O interstitial in amorphous In-Ga-Zn-O (In:Ga:Zn = 2:1:2), where the defect of charge 0 is a peroxide species, each O coordinated to Zn and In, the first at 2.00 and 2.14 Å, the second at 1.93 and 2.27 Å, respectively; DFT-r2SCAN (remark: a learned potential made the glass; not checked against measurements, and a related check on crystals missed; the RPA puts such levels lower in energy; one site in one model; includes a lasting rearrangement of the glass); Ec − ε(0/2-) 0.25 eV